Computed values

- HF-mediated Si–N bond cleavage in the Si(NH2)2(OH)-N(SiH3)2 cluster model of SiN_x in water, associative attack at 1 molar etchant, with 3 more water molecules included explicitly: r2SCAN-D4/SMD//B3LYP-D4 (remark: this method missed its lab check) free energy of adduct intermediate IM3 with respect to the isolated reactants at 25 °C -67.6 kJ mol⁻¹, G_rel of the 4th intermediate (adduct, 25 °C, separated reactants as reference) -4.6 kJ mol⁻¹, relative Gibbs energy of TS5 (H transfer, 25 °C, separated reactants = 0) -3.0 kJ mol⁻¹, G(fifth intermediate, adduct) − G(separated reactants) at 25 °C -5.1 kJ mol⁻¹, ΔG(TS6, Si–N cleavage) vs. separated reactants at 25 °C -1.8 kJ mol⁻¹, ΔG of the product complex vs. separated reactants (25 °C) -73.5 kJ mol⁻¹
- the aqueous cleavage of the Zr-O bond of Zr(OH)3-OZr(OH)3 (a cluster model of ZrO2) by two HF, 3 further explicit waters, etchant at 1 mol/L, its parts already together, a path on which the metal first binds the new group: r2SCAN-D4/SMD//B3LYP-D4 (remark: this method missed its lab check; includes the metal's uptake of water; the metal may hold too few waters; forms with a further bridge, which can be much lower, were left out) ΔG of INT3 vs. separated reactants (bond intact, new ligand other than H2O on the metal, 25 °C) -132.9 kJ mol⁻¹, G_rel of the 4th TS (Zr–O bond-breaking step, 25 °C, separated reactants as reference) -126.3 kJ mol⁻¹, ΔG of the product complex vs. separated reactants (25 °C) -131.5 kJ mol⁻¹
- Si–N bond scission in Si(NH2)3-NHBH2, a molecular model of SiBN, via acidic hydrolysis with H3O⁺ in water, associative attack at 1 molar etchant, with 3 more water molecules included explicitly: DLPNO-CCSD(T)/CBS//B3LYP-D4 plus ωB97M-V/SMD solvation (remark: this method missed its lab check) free energy of adduct intermediate IM3 with respect to the isolated reactants at 25 °C -104.7 kJ mol⁻¹, Gibbs energy of the fourth transition state relative to the separated reactants (Si-N breaks and 3 H transfers, 25 °C) 24.8 kJ/mol, ΔG of the product complex vs. separated reactants (25 °C) -123.8 kJ mol⁻¹
- aqueous reaction Si(NH2)(OH)2-NH2 + OH⁻ (Si–N scission, SiN_x cluster model), associative attack at 1 molar etchant, with 3 more water molecules included explicitly: ωB97M-V/C-PCM//B3LYP-D4 (remark: this method missed its lab check) free energy of adduct intermediate IM3 with respect to the isolated reactants at 25 °C 12.7 kJ mol⁻¹, G(TS4) − G(separated reactants) for H transfer at 25 °C 34.5 kJ mol⁻¹, G_rel of the 4th intermediate (adduct, 25 °C, separated reactants as reference) 27.6 kJ mol⁻¹, G(fifth intermediate, adduct) − G(separated reactants) at 25 °C 28.7 kJ mol⁻¹, ΔG of the product complex vs. separated reactants (25 °C) -41.4 kJ mol⁻¹
- the aqueous cleavage of the Si-N bond of Si(CH3)(NH2)2-NHSiH3 (a cluster model of SiCN) by water (helped by H3PO4), 3 further explicit waters, etchant at 1 mol/L, associative path: PBE0-D3(BJ)/SMD//B3LYP-D4 (remark: this method missed its lab check) free energy of adduct intermediate IM3 with respect to the isolated reactants at 25 °C -31.7 kJ mol⁻¹, G_rel of the 4th TS (Si–N bond-breaking step, 25 °C, separated reactants as reference) -17.7 kJ mol⁻¹, ΔG of the product complex vs. separated reactants (25 °C) -79.3 kJ mol⁻¹
- the aqueous cleavage of the Si-O bond of SiF3-OAs(OH)2 (a cluster model of arsenic-doped oxide) by F⁻, 3 further explicit waters, etchant at 1 mol/L, associative path: PBE0-D3(BJ)/SMD//B3LYP-D4 (remark: this method missed its lab check) free energy of adduct intermediate IM3 with respect to the isolated reactants at 25 °C -3.6 kJ mol⁻¹, G_rel of the 4th TS (Si–O bond-breaking step, 25 °C, separated reactants as reference) -1.7 kJ mol⁻¹, ΔG of the product complex vs. separated reactants (25 °C) -26.3 kJ mol⁻¹
- Si(OH)2F–OSiH3 + H2O (aqueous Si–O cleavage assisted by H3PO4, SiO2 cluster model), associative attack at 1 molar etchant, with 3 more water molecules included explicitly: LC-ωPBE-D3(BJ)/SMD//B3LYP-D4 (remark: this method missed its lab check; a structure keeps a stray imaginary mode) free energy of adduct intermediate IM3 with respect to the isolated reactants at 25 °C 43.1 kJ mol⁻¹
- the aqueous cleavage of the Ti-O bond of TiF3-OTi(OH)3 (a cluster model of TiO2) by HF2⁻, 3 further explicit waters, etchant at 1 mol/L, a path on which the metal first binds the new group: ωB97M-V/C-PCM//B3LYP-D4 (remark: this method missed its lab check; includes the metal's uptake of water; the metal may hold too few waters; forms with a further bridge, which can be much lower, were left out) ΔG of INT3 vs. separated reactants (bond intact, new ligand other than H2O on the metal, 25 °C) -91.0 kJ mol⁻¹, G_rel of the 4th TS (Ti–O bond-breaking step, 25 °C, separated reactants as reference) -45.3 kJ mol⁻¹, ΔG of the product complex vs. separated reactants (25 °C) -85.5 kJ mol⁻¹
- aqueous cleavage of the Si-N bond of Si(SiH3)(NH2)2-NHSiH3 (a cluster model of silicon-rich nitride) by water (helped by H3PO4), associative attack at 1 molar etchant, with 3 more water molecules included explicitly: LC-ωPBE-D3(BJ)/SMD//B3LYP-D4 (remark: this method missed its lab check) free energy of adduct intermediate IM3 with respect to the isolated reactants at 25 °C -29.4 kJ mol⁻¹, G_rel of the 4th intermediate (adduct, 25 °C, separated reactants as reference) -35.5 kJ mol⁻¹, ΔG(TS5, Si-N breaking) at 25 °C relative to separated reactants -32.4 kJ mol⁻¹, ΔG of the product complex vs. separated reactants (25 °C) -84.9 kJ mol⁻¹
- wet-etch step in which NH3 in water breaks the Si-O bond of the SiO2 cluster model Si(OH)2F-OSi(OH)3, associative attack at 1 molar etchant, with 3 more water molecules included explicitly: ωB97M-V/SMD//B3LYP-D4 (remark: this method missed its lab check) free energy of adduct intermediate IM3 with respect to the isolated reactants at 25 °C 74.9 kJ mol⁻¹, G_rel of the 4th TS (Si–O bond-breaking step, 25 °C, separated reactants as reference) 80.7 kJ mol⁻¹, ΔG of the product complex vs. separated reactants (25 °C) 23.9 kJ mol⁻¹
- breaking of the Al-O bond by H3PO4(aq) in aluminum silicate modeled as the cluster Al(OH)2(H2O)-OSi(OH)3, pathway with the entering group first bound to the metal, at 1 M etchant with 3 more explicit waters: LC-ωPBE-D3(BJ)/SMD//B3LYP-D4 (remark: this method missed its lab check; includes the metal's uptake of water; the metal may hold too few waters; forms with a further bridge, which can be much lower, were left out) ΔG of INT3 vs. separated reactants (bond intact, new ligand other than H2O on the metal, 25 °C) -16.1 kJ mol⁻¹, G_rel of the 4th TS (Al–O bond-breaking step, 25 °C, separated reactants as reference) -6.3 kJ mol⁻¹, ΔG of the product complex vs. separated reactants (25 °C) -27.0 kJ mol⁻¹
- aqueous cleavage of the Hf-O bond of Hf(OH)3-OZr(OH)3 (a cluster model of doped or mixed HfO2) by HF2⁻, pathway with the entering group first bound to the metal, at 1 M etchant with 3 more explicit waters: ωB97M-V/C-PCM//B3LYP-D4 (remark: this method missed its lab check; includes the metal's uptake of water; the metal may hold too few waters; forms with a further bridge, which can be much lower, were left out) ΔG of INT3 vs. separated reactants (bond intact, new ligand other than H2O on the metal, 25 °C) -188.4 kJ mol⁻¹, G_rel of the 4th TS (Hf–O bond-breaking step, 25 °C, separated reactants as reference) -117.6 kJ mol⁻¹, ΔG of the product complex vs. separated reactants (25 °C) -170.3 kJ mol⁻¹
- the aqueous cleavage of the Si-N bond of Si(NHSiH3)3-NH2 (a cluster model of silicon nitride) by water (helped by H3PO4), 3 further explicit waters, etchant at 1 mol/L, associative path: ωB97M-V/C-PCM//B3LYP-D4 (remark: this method missed its lab check) free energy of adduct intermediate IM3 with respect to the isolated reactants at 25 °C 12.3 kJ mol⁻¹, Gibbs energy ΔG of the 2-fold H-transfer transition state TS4 referenced to the separate reactants at 25 °C 13.2 kJ mol⁻¹, G_rel of the 4th intermediate (adduct, 25 °C, separated reactants as reference) 1.3 kJ mol⁻¹, ΔG(TS5, Si-O breaking) at 25 °C relative to separated reactants 34.3 kJ mol⁻¹, G(fifth intermediate, adduct) − G(separated reactants) at 25 °C -1.9 kJ mol⁻¹, ΔG(TS6, Si–N cleavage) vs. separated reactants at 25 °C 3.8 kJ mol⁻¹
- HF-mediated Si–N bond cleavage in the Si(NH2)3-NHSi(OH)3 cluster model of SiN_x in water, associative attack at 1 molar etchant, with 3 more water molecules included explicitly: r2SCAN-D4/SMD//B3LYP-D4 (remark: this method missed its lab check) free energy of adduct intermediate IM3 with respect to the isolated reactants at 25 °C -24.4 kJ mol⁻¹, G_rel of the 4th TS (Si–N bond-breaking step, 25 °C, separated reactants as reference) -19.2 kJ mol⁻¹, ΔG of the product complex vs. separated reactants (25 °C) -105.7 kJ mol⁻¹
- aqueous ring-opening hydrolysis of Si(NH2)2NH(SiH2NH) (a cluster representing silicon nitride) via H3PO4-assisted Si–N cleavage at Si(NH2)2-NH, associative attack at 1 molar etchant, with 3 more water molecules included explicitly: PBE0-D3(BJ)/SMD//B3LYP-D4 (remark: this method missed its lab check) free energy of adduct intermediate IM3 with respect to the isolated reactants at 25 °C -73.4 kJ mol⁻¹, Gibbs energy of the fourth transition state relative to the separated reactants (Si-O forms and H transfer, 25 °C) -33.4 kJ/mol, G_rel of the 4th intermediate (adduct, 25 °C, separated reactants as reference) -109.1 kJ mol⁻¹, ΔG(TS5, Si-O breaking) at 25 °C relative to separated reactants -25.0 kJ mol⁻¹, G(fifth intermediate, adduct) − G(separated reactants) at 25 °C -84.1 kJ mol⁻¹, ΔG(TS6, Si–N cleavage) vs. separated reactants at 25 °C -73.3 kJ mol⁻¹
- the aqueous cleavage of the Si-Si bond of Si(OH)F2-SiH3 (a cluster model of silicon) by HF2⁻, 3 further explicit waters, etchant at 1 mol/L, associative path: ωB97M-V/SMD//B3LYP-D4 (remark: this method missed its lab check) Gibbs free energy change ΔG from the free reactants to the 3rd intermediate (bond broken, central atom bearing a new group) at 25 °C 29.4 kJ mol⁻¹, Gibbs energy of the fourth intermediate relative to the separated reactants (with the bond broken and a new group on the center, 25 °C) 29.4 kJ/mol, ΔG of the product complex vs. separated reactants (25 °C) -134.3 kJ mol⁻¹